{"compound": "Ba8BiP4", "space_group": "F-43m, no. 216", "method": "r2SCAN+rVV10", "shortest Ba–P bond length [angstrom]": 3.17, "shortest Ba–Bi bond length [angstrom]": 3.34}
{"compound": "Ir2CuB2", "space_group": "I4/mmm", "system": "193Ir Mössbauer spectrum", "method": "r²SCAN", "Ir quadrupole splitting [mm/s]": -0.05, "electric field gradient V_zz at Ir [×10²¹ V/m²]": -0.32, "iridium electric field gradient (EFG) asymmetry parameter": 0.00}
{"compound": "Ba3Al2F12", "space_group": "Pnnm, no. 58", "system": "Si incorporated on the Al sublattice (Si_Al), in the growth that favours it most", "method": "r2SCAN with HSE06 band edges", "formation energy at the VBM for charge state +1 [eV]": -4.85, "formation energy at the VBM for charge state 0 [eV]": 3.02, "formation energy at the VBM for charge state -1 [eV]": 9.33}
{"compound": "Ti9Zn2Ga", "space_group": "P4/mmm", "method": "r2SCAN + spin-orbit coupling", "magnetocrystalline anisotropy constant [MJ/m³]": -0.0014, "E_MAE [meV per magnetic atom]": -0.0003}
{"compound": "ScAs on Cd2SeTe(110)", "method": "r²SCAN", "γ_int [J m⁻²]": 0.49}
{"compound": "PdAuF5", "space_group": "C2/c, no. 15", "system": "197Au Mössbauer spectrum", "method": "r²SCAN", "Au quadrupole splitting [mm/s]": -1.27, "electric field gradient V_zz at Au [×10²¹ V/m²]": -10.8, "gold electric field gradient (EFG) asymmetry parameter": 0.83}
{"compound": "Sc4Co2PtZn", "space_group": "R-3m, no. 166", "method": "r2SCAN + spin-orbit coupling", "magnetocrystalline anisotropy constant [MJ/m³]": 0.21, "E_MAE [meV per magnetic atom]": 0.089}
{"compound": "MnRuRhSi", "space_group": "F-43m", "method": "r2SCAN + spin-orbit coupling", "orbital magnetic moment of manganese with spins along [1 −1 1] [μ_B]": 0.023, "orbital magnetic moment of rhodium with spins along [1 −1 1] [μ_B]": 0.008, "orbital magnetic moment of manganese with spins along [110] [μ_B]": 0.024, "orbital magnetic moment of rhodium with spins along [110] [μ_B]": 0.009}
{"compound": "LaNiO3", "space_group": "R-3c", "method": "r²SCAN", "spin-wave exchange stiffness D [meV Å²]": 373, "micromagnetic exchange constant [pJ/m]": 2.6}
{"compound": "bismoclite (BiOCl)", "system": "Sn incorporated on the Bi sublattice (Sn_Bi), in the growth that favours it most", "method": "r2SCAN+rVV10 with HSE06 band edges", "remark": "further charges may be stable", "energy of defect formation with the Fermi level at the gap centre [eV]": 0.79}
{"compound": "BaBi2B4O10", "space_group": "P2_1/c, no. 14", "system": "Pb incorporated on the Bi sublattice (Pb_Bi), site 4e at 0.27 0.65 0.63, in the growth that favours it most", "method": "r2SCAN with HSE06 band edges", "energy of defect formation with the Fermi level at the gap centre [eV]": -0.16}
{"compound": "Tl4TmBi3S8", "space_group": "R-3m, no. 166", "method": "r2SCAN+rVV10", "remark": "4f levels left out", "calculated band gap with SOC [eV]": 0.43}
{"compound": "Ti5Se4", "space_group": "I4/m", "system": "Ti 2p core level, reference: titanium, in space group 194", "method": "r²SCAN", "XPS binding energy shift [eV]": -0.05, "core-level shift due to final-state effects [eV]": -0.05}
{"compound": "SrAu2GeSe4", "space_group": "I222, no. 23", "method": "r2SCAN+rVV10", "electric field gradient V_zz at Au [×10²¹ V/m²]": -40.1, "gold electric field gradient (EFG) asymmetry parameter": 0.00}
{"compound": "Sr2HgNpO6", "space_group": "C2/m, no. 12", "method": "r²SCAN", "magnitude of C_Q(Hg) [MHz]": 277, "highest pure quadrupole resonance frequency of mercury [MHz]": 140}
{"compound": "anhydrite (CaSO4)", "system": "at 600 K", "method": "r²SCAN", "a-axis lattice thermal conductivity [W/m·K]": 2.8, "κ_ph ∥ c [W/m·K]": 3.0}